First-principles data

BEEF-vdW on rev-vdW-DF2 geometries gives an ordered monolayer of the phosphonic acid C12H27O3P (R-PO(OH)2 → RPO3H* + ½ H2, R = dodecyl) on bare Cu(100) (3.94 molecules per nm², 1 per cell) (remark: this kind of calculation missed its lab check; such changes were mostly too negative) a change in work function after coating (Δφ) of -1.23 eV.
r²SCAN+rVV10 on rev-vdW-DF2 geometries gives an ordered monolayer of the amine C12H27N (R-NH2 → RNH2*, R = dodecyl) on clean α-Al2O3(0001) surface (molecules packed at 5.11 per nm², 1 to a cell) (remark: this kind of calculation missed its lab check; such changes were mostly too negative) a work function shift ΔΦ on coating (vacuum-level step, excluding band bending) of -3.73 eV.
optB88-vdW on rev-vdW-DF2 geometries predicts that an ordered monolayer of the phosphonic acid C12H11O3P (R-PO(OH)2 → RPO3H* + H*, R = biphenyl-4-yl, H* on a surface anion) on clean (111) facet of Cu2O (molecules packed at 4.84 per nm², 3 to a cell) (remark: this kind of calculation missed its lab check; such changes were mostly too negative; a non-stoichiometric surface may be more stable; not every molecule is bonded to the surface; protons moved, so the layer isn't quite the equation's product; includes a rearrangement of the surface) has a work function shift ΔΦ on coating (vacuum-level step, excluding band bending) of -1.49 eV.
optB88-vdW on rev-vdW-DF2 geometries gives an ordered monolayer of the sulfonic acid C4H10O3S (R-SO3H → RSO3* + ½ H2, R = butyl) on bare Mo(110) substrate (molecules packed at 3.58 per nm², 1 to a cell) (remark: this kind of calculation missed its lab check; such changes were mostly too negative; noisy by about 0.05 eV) a change in work function after coating (Δφ) of -2.63 eV.
BEEF-vdW on rev-vdW-DF2 geometries gives an ordered monolayer of the carboxylic acid C3H6O2 (R-COOH → RCOO* + H*, R = ethyl, H* on a surface anion) on bare (001) surface of the monoclinic polymorph of HfO2 (molecules packed at 2.53 per nm², 2 to a cell) (remark: this kind of calculation missed its lab check; such changes were mostly too negative; includes a rearrangement of the surface) a work function shift ΔΦ on coating (vacuum-level step, excluding band bending) of -1.69 eV.
r²SCAN+rVV10 on rev-vdW-DF2 geometries gives an ordered monolayer of the thiol C2H6S (R-SH → RS* + ½ H2, R = ethyl) on bare TiN(100) (3.2 molecules per nm², 2 per cell) (remark: this kind of calculation missed its lab check; such changes were mostly too negative) a change in work function after coating (Δφ) of 0.93 eV.
BEEF-vdW on rev-vdW-DF2 geometries gives an ordered monolayer of the phosphonic acid C6H6F9O3P (R-PO(OH)2 → RPO3H* + ½ H2, R = 1H,1H,2H,2H-perfluorohexyl) on bare W(110) substrate (molecules packed at 2.83 per nm², 1 to a cell) (remark: this kind of calculation missed its lab check; such changes were mostly too negative) a change in work function after coating (Δφ) of -1.62 eV.
BEEF-vdW on rev-vdW-DF2 geometries gives an ordered monolayer of the silanetriol C6H8O3Si (O-H* + R-Si(OH)3 → O-Si(OH)2R* + H2O, R = phenyl) on α-quartz SiO2(0001) with 9.7 geminal silanols per nm² (3.25 molecules per nm², 2 per cell) (remark: this kind of calculation missed its lab check; such changes were mostly too negative; the silanes aren't cross-linked) a work function shift ΔΦ on coating (vacuum-level step, excluding band bending) of -1.46 eV.
r²SCAN+rVV10 on rev-vdW-DF2 geometries gives an ordered monolayer of the phosphonic acid C4H11O3P (R-PO(OH)2 → RPO3* + H2, R = butyl) on bare Co(0001) substrate (molecules packed at 4.76 per nm², 1 to a cell) (remark: this kind of calculation missed its lab check; such changes were mostly too negative) a change in work function after coating (Δφ) of -1.89 eV.
BEEF-vdW on rev-vdW-DF2 geometries predicts that an ordered monolayer of the carboxylic acid C3H6O2 (R-COOH → RCOO* + H*, R = ethyl, H* on a surface anion) on bare (101)-oriented anatase TiO2 substrate (molecules packed at 3.45 per nm², 2 to a cell) (remark: this kind of calculation missed its lab check; such changes were mostly too negative) has a work function shift ΔΦ on coating (vacuum-level step, excluding band bending) of -1.29 eV.
r²SCAN+rVV10 on rev-vdW-DF2 geometries predicts that an ordered monolayer of the thiol C11H24OS (R-SH → RS* + ½ H2, R = 11-hydroxyundecyl) on bare Ru(0001) substrate (molecules packed at 5.29 per nm², 1 to a cell) (remark: this kind of calculation missed its lab check; such changes were mostly too negative) has a change in work function after coating (Δφ) of -1.63 eV.
BEEF-vdW on rev-vdW-DF2 geometries predicts that an ordered monolayer of the phosphonic acid C2H7O3P (R-PO(OH)2 → RPO3H* + H*, R = ethyl, H* on a surface anion) on bare (-111) surface of the monoclinic polymorph of ZrO2 (molecules packed at 2.25 per nm², 1 to a cell) (remark: this kind of calculation missed its lab check; such changes were mostly too negative; protons moved, so the layer isn't quite the equation's product) has a work function shift ΔΦ on coating (vacuum-level step, excluding band bending) of -1.07 eV.
BEEF-vdW on rev-vdW-DF2 geometries predicts that an ordered monolayer of the silanetriol C18H40O3Si (O-H* + R-Si(OH)3 → O-Si(OH)2R* + H2O, R = octadecyl) on β-Si3N4(0001) with 6.0 OH and 6.0 NH per nm² (4 molecules per nm², 2 per cell) (remark: this kind of calculation missed its lab check; such changes were mostly too negative; the silanes aren't cross-linked) has a work function shift ΔΦ on coating (vacuum-level step, excluding band bending) of -1.39 eV.
rev-vdW-DF2 gives an ordered monolayer of the carboxylic acid C7H6O2 (R-COOH → RCOO* + H*, R = phenyl, H* on a surface anion) on bare monoclinic WO3(001) (1.84 molecules per nm², 1 per cell) (remark: this kind of calculation missed its lab check; such changes were mostly too negative; protons moved, so the layer isn't quite the equation's product) a work function shift ΔΦ on coating (vacuum-level step, excluding band bending) of -1.77 eV.